Calculated properties

When Nb3VS6Se2 (space group P3m1) is calculated with rVV10, the mass density is 4.625 g/cm³, the mean NN distance is 2.498 Å, the unit-cell edge length a is 3.374 Å, the lattice constant c is 24.76 Å and the average nearest-neighbor distance at the 6-coordinate Nb site is 2.523 Å.